- KTl3Br4 (space group Cmmm): r2SCAN + spin-orbit coupling valence spin splitting 0.00 meV, valence spin splitting coefficient α 0.00 eV Å, conduction spin splitting 0.00 meV, conduction spin splitting coefficient α 0.00 eV Å
- Rb<sub>2</sub>K<sub>3</sub>IO<sub>6</sub> (space group C2/m): r2SCAN + spin-orbit coupling valence spin splitting 0.00 meV, valence spin splitting coefficient α 0.00 eV Å, conduction spin splitting 0.00 meV, conduction spin splitting coefficient α 0.00 eV Å
- Cu<sub>2</sub>HgS (copper mercury sulfide) (space group I-42d): r2SCAN + spin-orbit coupling valence spin splitting 18 meV, conduction spin splitting 33 meV
- C<sub>3</sub>H<sub>18</sub>N<sub>3</sub>Na<sub>3</sub>O<sub>9</sub>S<sub>3</sub> (space group R-3): r2SCAN + spin-orbit coupling valence spin splitting 0.00 meV, valence spin splitting coefficient α 0.00 eV Å, conduction spin splitting 0.00 meV, conduction spin splitting coefficient α 0.00 eV Å
- KIBr<sub>4</sub> (space group I4/mcm): r2SCAN + spin-orbit coupling valence spin splitting 0.00 meV, valence spin splitting coefficient α 0.00 eV Å, conduction spin splitting 0.00 meV, conduction spin splitting coefficient α 0.00 eV Å
- SrSb<sub>2</sub>S<sub>4</sub> (space group P2<sub>1</sub>/c): r2SCAN + spin-orbit coupling valence spin splitting 0.00 meV, valence spin splitting coefficient α 0.00 eV Å, conduction spin splitting 0.00 meV, conduction spin splitting coefficient α 0.00 eV Å
- AgScHfS4 (space group Imma): r2SCAN + spin-orbit coupling valence spin splitting 0.00 meV, valence spin splitting coefficient α 0.00 eV Å, conduction spin splitting 0.00 meV, conduction spin splitting coefficient α 0.00 eV Å
- Pd<sub>2</sub>Te<sub>3</sub> (palladium telluride) (space group Cmcm): r2SCAN + spin-orbit coupling valence spin splitting 0.00 meV, valence spin splitting coefficient α 0.00 eV Å, conduction spin splitting 0.00 meV, conduction spin splitting coefficient α 0.00 eV Å
- NaPdIO<sub>6</sub> (space group P312): r2SCAN + spin-orbit coupling valence spin splitting 86 meV, conduction spin splitting 9 meV
- C5H5CdCl3N4 (space group P21/c): r2SCAN + spin-orbit coupling valence spin splitting 0.00 meV, valence spin splitting coefficient α 0.00 eV Å, conduction spin splitting 0.00 meV, conduction spin splitting coefficient α 0.00 eV Å
- ZrP<sub>2</sub>O<sub>7</sub> (space group P2<sub>1</sub>/c): r2SCAN + spin-orbit coupling valence spin splitting 0.00 meV, valence spin splitting coefficient α 0.00 eV Å, conduction spin splitting 0.00 meV, conduction spin splitting coefficient α 0.00 eV Å
- Y<sub>2</sub>CSe (space group R3m): r2SCAN + spin-orbit coupling valence spin splitting 0.00 meV, conduction spin splitting 0.00 meV, conduction spin splitting coefficient α 0.08 eV Å
- Ag<sub>2</sub>HgSiTe<sub>4</sub> (space group I-42m): r2SCAN + spin-orbit coupling valence spin splitting 15 meV, valence spin splitting coefficient α 1.7 eV Å, conduction spin splitting 8 meV, conduction spin splitting coefficient α 1.3 eV Å
- K<sub>2</sub>BaBe<sub>2</sub>F<sub>8</sub> (potassium barium beryllium fluoride) (space group R-3m): r2SCAN + spin-orbit coupling valence spin splitting 0.00 meV, valence spin splitting coefficient α 0.00 eV Å, conduction spin splitting 0.00 meV, conduction spin splitting coefficient α 0.00 eV Å
- Bi<sub>2</sub>O<sub>2</sub>(SeO<sub>4</sub>) (space group Ccce): r2SCAN + spin-orbit coupling valence spin splitting 0.00 meV, valence spin splitting coefficient α 0.00 eV Å, conduction spin splitting 0.00 meV, conduction spin splitting coefficient α 0.00 eV Å
- TlIn<sub>5</sub>S<sub>6</sub> (thallium indium sulfide) (space group P2<sub>1</sub>/m): r2SCAN + spin-orbit coupling valence spin splitting 0.00 meV, valence spin splitting coefficient α 0.00 eV Å, conduction spin splitting 0.00 meV, conduction spin splitting coefficient α 0.00 eV Å